Simulation summary

When ordered LaP₀.₈Sb₀.₂ (space group Immm) (lattice fixed to that of La₅As₄Sb) is calculated with DFT-r2SCAN, the mean distance to the nearest neighbour is 3.078 Å and the mean distance from the P site to its 6 nearest neighbours is 3.115 Å.

We ran DFT-HSE06 on Cd₃S₂Te (space group Cm) (ε_biax = +4.5% in the (001) plane, all other strains zero) and found that its mean distance to the nearest neighbour is 2.659 Å, its shortest distance from S to its first shell of neighbours is 2.591 Å and its longest distance from S to its first shell of neighbours is 2.753 Å.